First-principles data

r2SCAN run on Sr(AsF6)F (P-1, #2), (1-10) surface, F-terminated, with F and F beneath finished: surface energy = 0.2 J/m²